| Crystal | Space group | Case | Theory | Remark | a_iso(²⁷Al) [MHz] | Axial part b of the aluminum-27 hyperfine interaction (A∥ = A_iso + 2b) [MHz] |
|---|---|---|---|---|---|---|
| wurtzite AlN | - | Y–Ga defect pair (Y(Al)–Ga(Al)), charge +1, spin 1/2, about C1 symmetry, nucleus: Al with 4 N at 1.85 to 1.90 Å, 5.23 Å from the atom with the most spin | r2SCAN on HSE06 geometries | the isotropic part lacks core polarization | 3.90 | -0.20 |
| α-Al2O3 | R-3c | Zn–Ga defect pair (Zn(Al)–Ga(Al)), charge +1, spin 1, about C1 symmetry, nucleus: Al with 6 O at 1.83 to 1.99 Å, 1.89 Å from the atom with the most spin | r2SCAN on HSE06 geometries | HSE06, which gave the structure, may spread the hole too far; the isotropic part lacks core polarization | -9.33 | 0.46 |